At the r2SCAN meta-GGA level, a Ga atom (bonded to 4 O; 3.33 Å from the defect) at an O vacancy holding one H (charge +1; as H on metal; the missing O was bonded to 1 In, 1 Ga and 1 Zn; nearest metals In at 2.1 Å, Zn at 2.4 Å, Ga at 3.3 Å, In at 3.5 Å and Zn at 3.7 Å) in amorphous InGaZnO4 of low density (5.24 g/cm³) (remark: such values missed their lab check; a learned potential made the glass; includes a lasting rearrangement of the glass) shows a ⁷¹Ga C_Q of 14.7 MHz and an electric field gradient asymmetry parameter of 0.58.